formula  symmetry  case  functional  remark  formation energy relative to that of off-center Cl on Al's site, at the 2d Al site [eV]
CuAl  C2/m  Cl at a vacancy of Cu near Cu on Al's site, replacing one 2d Al atom, cell with β = 125°  RPBE  not checked against measurements  -0.21